First-principles data

formula; symmetry; case; theory; remark; result; experiment
ordered Hg₀.₂₅Zn₀.₇₅Se; I4̄2m; -; PET-MAD-S 1.6 (machine-learned potential); -; "Voigt–Reuss–Hill shear modulus 24.83 GPa; Young's modulus (Voigt–Reuss–Hill average) 65.06 GPa; elastic modulus C11 78.23 GPa; elastic modulus C12 46.60 GPa; elastic modulus C13 46.70 GPa; elastic modulus C33 77.39 GPa"; -
Zr₆GeSb₂; P6̄2m; P6̄2m-type order, 42% pairs of dissimilar atoms; DFT-r2SCAN; -; formation energy per atom -0.7 eV/atom; -
CuBi3O6; P2/m; -; PBEsol+U; doubtful; electron effective mass 1.20 mₑ; -
AgCuZnSiTe₄; I4̄; -; DFT-r2SCAN; -; average volume per atom 28 Å³ per atom; -
KMn2Cl7; Cmmm; -; DFT-r2SCAN; not the ground state; "density ρ 2.463 g/cm^3; mean NN distance 2.393 Å; length of lattice vector a 7.704 Å; unit-cell edge length b 17.28 Å; lattice constant c 4.022 Å; average Cl-site bond length (first coordination sphere) 2.308 Å"; -
ordered VS₀.₈Se₁.₂; P3m1; -; MS0; -; theoretical energy band gap 0.0 eV; -
CClN; P4/nmm; -; HSE06+D3; -; "density ρ 1.517 g/cm^3; mean NN distance 1.306 Å; length of lattice vector a 4.861 Å; lattice constant c 5.694 Å; average Cl-site bond length (first coordination sphere) 1.604 Å"; -
CrSi₂; Fddd; -; DFT-HSE06; -; "theoretical min. direct gap 1.104 eV; median of the energy distribution of optical transitions 4.171 eV"; CrSi2 (P6222): smallest direct gap = 0.67 eV (optical absorption)